DFT results

Crystal & Space group & Case & Method & Result \\
\hline
AlAs & F-43m & recoiling Al atom, bonded to 4 As, 144-atom cell at 0 K, kicked along [1 1 0.17], 28° from pointing at a bonded neighbour, on a line that passes 0.5 Å from the Al atom 4.0 Å ahead, one trajectory after a recoil of 17.2 eV & r2SCAN molecular dynamics & time at which the potential energy reaches its maximum 127.1 fs; recoil atom displacement at peak potential energy 4.76 Å; minimum Al–Al pair separation r$_{min}$ attained in the simulation box 2.34 Å; shortest Al-As interatomic distance in the supercell during the trajectory 1.69 Å; minimum As–As pair separation r$_{min}$ attained in the simulation box 2.78 Å \\
Sb$_2$Te$_3$ & - & struck Te lattice atom, tetradymite structure, PKA bonded to 6 Sb, 140-atom supercell at 0 K, r2SCAN+rVV10 lattice constants, recoil direction [0.66 -1 0.34 -0.02], 48° off the nearest bond direction, impact parameter 0.9 Å to the Te atom 4.2 Å ahead, single trajectory at a PKA energy of 15.7 eV & r2SCAN molecular dynamics & time at which the potential energy reaches its maximum 253.5 fs; recoil atom displacement at peak potential energy 3.18 Å; minimum Sb–Sb pair separation r$_{min}$ attained in the simulation box 2.76 Å; shortest Sb-Te interatomic distance in the supercell during the trajectory 2.43 Å; minimum Te–Te pair separation r$_{min}$ attained in the simulation box 2.26 Å \\